Simulation summary

Q: What does r2SCAN meta-GGA give for Hf2Ir (I4/mcm)?
A: The distance between the nearest hafnium and iridium atoms is 2.78 Å.

Task: estimate the r²SCAN shifted to the HSE06 gap result for Ir2Se3 (R-3c).
Answer: long-wavelength refractive index 4.08, ε_inf 16.7, n(589 nm) 5.36, double refraction at long wavelengths 0.015, birefringence value (Δn) at λ = 589 nm 0.175 and energy at which direct absorption first reaches 1 per micrometre 1.52 eV